{"formula": "tetragonal MoPd6Zn", "sg": "P4/mmm, No. 123", "case": "substitutional Nb impurity at the Mo site, 1 in 4", "xc": "r²SCAN", "ΔE_sub [eV]": -1.87}
{"formula": "Pd2B", "sg": "Pnnm", "case": "(001) surface, 4.7 Å film", "xc": "LDA", "E_vac − EF [eV]": 5.03}
{"formula": "cubic Ba2ZrSnO6", "sg": "Fm-3m, No. 225", "case": "substitutional As impurity at the O site, 1 in 24", "xc": "r2SCAN+D3(BJ)", "net μ_spin per cell [μ_B]": 1, "maximum local spin moment [μ_B]": 0.364}
{"formula": "monoclinic CdZn7S8", "sg": "Pm, No. 6", "case": "substitutional Se impurity at the S site (site 6 of 8), 1 in 16", "xc": "WC", "computed largest energy gap near the Fermi level [eV]": 1.641, "computed occupied-unoccupied gap [eV]": 1.641}
{"formula": "tetragonal In2Se5", "sg": "I4/m, No. 87", "case": "neutral vacancy on the Se sublattice (3-fold site), 28-atom cell", "xc": "HSE", "computed largest energy gap near the Fermi level [eV]": 1.806, "computed occupied-unoccupied gap [eV]": 1.806}
{"formula": "Ga3TeSeS", "case": "substitutional Al impurity at the Ga site (next to 1 Ga and 3 Se) in a sheet, 1 in 18", "xc": "r²SCAN", "remark": "doubtful", "E_vac − E_VBM [eV]": 5.48}
{"formula": "chalcopyrite AISe", "case": "substitutional Si impurity at the Ag site, 1 in 10", "xc": "HSE", "remark": "doubtful: the k-mesh, or the interpolation on it, may be too coarse", "computed largest energy gap near the Fermi level [eV]": 0.821, "observed": "undoped AgInSe2 (chalcopyrite, I-42d): band gap = 1.24 eV (300 K)"}
{"formula": "ε-tungsten hemicarbide(11-20) surface", "case": "10.4 Å film", "xc": "GGA-PBEsol", "E_vac − EF [eV]": 3.91, "observed": "W2C (phase not stated): work function = 4.58 eV (Richardson value, A = 190 A/cm2K2, thermionic emission)"}
{"formula": "rhombohedral Bi2Te3", "sg": "R-3m", "xc": "LDA", "CBM effective mass [m₀]": 0.09, "observed": "electron mass = 0.58 m_e (tetradymite, density-of-states)"}
{"formula": "monoclinic Sn2PtS6", "sg": "C2/m, No. 12", "case": "substitutional Cl impurity at the S site (next to 1 Pt and 2 Sn), 1 in 18", "xc": "r2SCAN+D3(BJ)", "ΔE_sub [eV]": 0.24}
{"formula": "hexagonal Mn2Fe9Co", "sg": "P-6m2, No. 187", "xc": "GGA-PBEsol", "remark": "not the ground state", "heat of formation [eV/atom]": -0.03}
{"formula": "tetragonal Zn2SnSiN4", "sg": "I-4, No. 82", "case": "neutral vacancy on the Sn sublattice, 40-atom cell, from the pure elements", "xc": "HSE", "remark": "doubtful: it includes the strain energy of another functional's geometry", "defect formation enthalpy ΔHf [eV]": 6.94}